Computed values

monoclinic HfO2 [P21/c], Al on Hf's site next to Al on Hf's site, net spin 2 μB at charge +2 and 1 μB at charge +1 | DD-r²SCAN (remark: the same atoms are lower as another defect; such values missed their lab check) | Eem^vert (e⁻ capture, initial q = +2) 4.14 eV